## Hf2AuB2 (space group No. 65)
r²SCAN results
⟨V_Bader⟩(Hf): 12.6 Å3
⟨V_Bader⟩(Au): 23.1 Å3
⟨V_Bader⟩(B): 10.2 Å3

## Ra2PbO4 (space group No. 139)
HSE results
calculated lowest direct bandgap: 2.83 eV
calculated E_g^SOC: 2.12 eV
calculated smallest same-k valence-to-conduction gap with SOC: 2.76 eV

## BaRh5Si3 (space group No. 63)
r²SCAN results
plasma frequency ω_p: 2.71 eV
r.m.s. Fermi speed: 2.37 ×10⁵ m/s
resistivity–mean free path product (ρλ): 18.0 ×10⁻¹⁶ Ω m²
smallest intraband plasma frequency: 2.21 eV
maximum Drude plasma frequency: 3.20 eV
resistivity–mean free path product along the best axis: 14.1 ×10⁻¹⁶ Ω m²

## Li3Sr2IrO6 (space group No. 2)
r²SCAN results
electron DOS effective mass: 17 m₀
electron effective density of states (Nc) at 300 K: 1.7e+21 cm^-3
energy distance to the next-lowest conduction band with the same spin orientation: 0.03 eV
hole effective mass m_h*: 19 m₀
valence-band density-of-states effective mass: 16 m₀
valence-band effective DOS at 300 K: 1.6e+21 cm^-3